Simulation summary

With PET-OMat-S (machine-learned potential), we obtain for the tantalum cobalt iridium germanide Ta₄Co₃IrGe₄ (Pm) an isotropic shear modulus μ (Hill approximation) of 88.83 GPa, a Hill-averaged Young's modulus of 234.1 GPa, an ω_max(Γ) of the simulation cell of 304.3 cm^-1, an enthalpy of mixing ΔH_mix from the Pnma end members TaCoGe and TaIrGe of 3.312 meV atom⁻¹, a Poisson's ratio (Hill) of 0.318 and a polycrystalline P-wave velocity of 5.029 km s⁻¹.
Calculations on Mg₂ScZn intermetallic (I4/mmm) with MACE-MPA-0 (machine-learned potential) yield an isotropic shear modulus μ (Hill approximation) of 28.85 GPa, a Hill-averaged Young's modulus of 72.09 GPa, a single-crystal elastic constant C11 of 88.53 GPa, a single-crystal elastic constant C12 of 15.40 GPa, a single-crystal elastic constant C13 of 41.04 GPa and a single-crystal elastic constant C33 of 59.73 GPa.
Calculations on the zirconium titanium carbide Zr₂TiC₂ (C2/m) with PET-OMat-S (machine-learned potential) yield an isotropic shear modulus μ (Hill approximation) of 104.7 GPa, a Hill-averaged Young's modulus of 256.6 GPa, a Poisson's ratio (Hill) of 0.225, a polycrystalline P-wave velocity of 7.138 km s⁻¹, a polycrystalline shear wave velocity of 4.251 km s⁻¹ and a θ_D^el of 573.5 K.
Calculations on Nb₂TaVGe₄Sb₄ (I4mm) with PET-OMat-S (machine-learned potential) yield an isotropic shear modulus μ (Hill approximation) of 71.72 GPa, a Hill-averaged Young's modulus of 179.0 GPa, an ω_max(Γ) of the simulation cell of 260.5 cm^-1, an enthalpy of mixing ΔH_mix from the P4mm end members NbVGe₂Sb₂ and NbTaGe₂Sb₂ of 2.956 meV atom⁻¹, a Poisson's ratio (Hill) of 0.248 and a polycrystalline P-wave velocity of 4.966 km s⁻¹.
With MACE-MPA-0 (machine-learned potential), we obtain for Ti₄VBi₂ intermetallic (I4/mcm) an isotropic shear modulus μ (Hill approximation) of 41.68 GPa, a Hill-averaged Young's modulus of 106.5 GPa, a single-crystal elastic constant C11 of 153.1 GPa, a single-crystal elastic constant C12 of 58.75 GPa, a single-crystal elastic constant C13 of 42.33 GPa and a single-crystal elastic constant C33 of 128.6 GPa.
With SevenNet-0 (machine-learned potential), we obtain for La₃Ni₂N₃P₂ (I4/mmm) an isotropic shear modulus μ (Hill approximation) of 50.99 GPa, a Hill-averaged Young's modulus of 137.3 GPa, a single-crystal elastic constant C11 of 209.6 GPa, a single-crystal elastic constant C12 of 129.7 GPa, a single-crystal elastic constant C13 of 114.2 GPa and a single-crystal elastic constant C33 of 209.4 GPa.
Calculations on the barium aluminum tin arsenide Ba₂AlSnAs (P2₁/m) with PBEsol yield an isotropic shear modulus μ (Hill approximation) of 15.05 GPa, a Hill-averaged Young's modulus of 38.24 GPa, a Poisson's ratio (Hill) of 0.270, a polycrystalline P-wave velocity of 3.188 km s⁻¹, a polycrystalline shear wave velocity of 1.790 km s⁻¹ and a θ_D^el of 181.3 K.
Calculations on LaAlB₂O₆ (R3̄) with PBEsol yield an isotropic shear modulus μ (Hill approximation) of 58.15 GPa, a Hill-averaged Young's modulus of 155.6 GPa, a single-crystal elastic constant C11 of 331.1 GPa and a single-crystal elastic constant C12 of 125.0 GPa.
With PET-OMat-S+D3(BJ) (machine-learned potential), we obtain for Ga₆Te₃SeS₂ (Cm) an isotropic shear modulus μ (Hill approximation) of 13.76 GPa, a Hill-averaged Young's modulus of 34.41 GPa and a Poisson's ratio (Hill) of 0.251.
With PET-OMat-S (machine-learned potential), we obtain for ordered Al₀.₂₅In₀.₇₅P₀.₂₅As₀.₂₅Sb₀.₅ (Amm2) an isotropic shear modulus μ (Hill approximation) of 24.18 GPa, a Hill-averaged Young's modulus of 61.90 GPa, an ω_max(Γ) of the simulation cell of 313.2 cm^-1, an enthalpy of mixing ΔH_mix from the Amm2 end members Al₄PAsSb₂ and In₄PAsSb₂ of 18.97 meV atom⁻¹, a Poisson's ratio (Hill) of 0.280 and an empirically estimated Vickers hardness of 3.652 GPa.
Calculations on HfW3N2 (P4mm) with PET-OMat-S (machine-learned potential) yield an isotropic shear modulus μ (Hill approximation) of 132.3 GPa, a Hill-averaged Young's modulus of 344.3 GPa, a single-crystal elastic constant C11 of 416.8 GPa, a single-crystal elastic constant C12 of 239.9 GPa, a single-crystal elastic constant C13 of 197.7 GPa and a single-crystal elastic constant C33 of 492.1 GPa.
Calculations on SrCaU2O8 (P2/m) with PBEsol yield an isotropic shear modulus μ (Hill approximation) of 63.09 GPa, a Hill-averaged Young's modulus of 166.0 GPa, an ω_max(Γ) of the simulation cell of 688.5 cm^-1, an enthalpy of mixing ΔH_mix from the R3̄m end members SrUO₄ and CaUO₄ of 5.460 meV atom⁻¹, a Poisson's ratio (Hill) of 0.316 and a polycrystalline P-wave velocity of 5.489 km s⁻¹.
With MACE-MPA-0 (machine-learned potential), we obtain for AgZn₂Ga intermetallic (R3m) an isotropic shear modulus μ (Hill approximation) of 12.79 GPa, a Hill-averaged Young's modulus of 35.92 GPa, a single-crystal elastic constant C11 of 74.98 GPa, a single-crystal elastic constant C12 of 52.80 GPa, a single-crystal elastic constant C13 of 52.57 GPa and a single-crystal elastic constant C33 of 101.2 GPa.
With PET-OMat-S (machine-learned potential), we obtain for Ba₂CdAsP (Ima2) an isotropic shear modulus μ (Hill approximation) of 14.78 GPa, a Hill-averaged Young's modulus of 39.18 GPa, an ω_max(Γ) of the simulation cell of 229.1 cm^-1, an enthalpy of mixing ΔH_mix from the Ibam end members Ba₂CdAs₂ and Ba₂CdP₂ of 1.743 meV atom⁻¹, a Poisson's ratio (Hill) of 0.325 and a polycrystalline P-wave velocity of 3.368 km s⁻¹.
Calculations on Mo2Pd10Cu3Ag (Amm2) with MACE-MPA-0 (machine-learned potential) yield an isotropic shear modulus μ (Hill approximation) of 67.57 GPa, a Hill-averaged Young's modulus of 178.3 GPa, an ω_max(Γ) of the simulation cell of 225.6 cm^-1, an enthalpy of mixing ΔH_mix from the I4/mmm end members MoPd₅Ag₂ and MoPd₅Cu₂ of 15.84 meV atom⁻¹, a Poisson's ratio (Hill) of 0.319 and a polycrystalline P-wave velocity of 4.843 km s⁻¹.
Calculations on BaPt₄In₆ intermetallic (I4̄2m) with PET-MAD-S 1.6 (machine-learned potential) yield an isotropic shear modulus μ (Hill approximation) of 44.40 GPa, a Hill-averaged Young's modulus of 114.9 GPa, a single-crystal elastic constant C11 of 162.6 GPa, a single-crystal elastic constant C12 of 43.62 GPa, a single-crystal elastic constant C13 of 63.12 GPa and a single-crystal elastic constant C33 of 176.9 GPa.